Computed values

r2SCAN+U predicts that α-quartz BeF2 (space group P3_121, no. 152) has a total magnetic moment per atom of 0.00 μ_B/atom. PBE gives CrF12Mo3 (space group R-3, no. 148) a total magnetic moment per atom of 0.00 μ_B/atom. r2SCAN predicts that WZn3 (space group Pm-3m, no. 221) has a total magnetic moment per atom of 0.00 μ_B/atom. r2SCAN+rVV10 gives NaAgCu2O4 (space group C2/m) a total magnetic moment per atom of 0.00 μ_B/atom.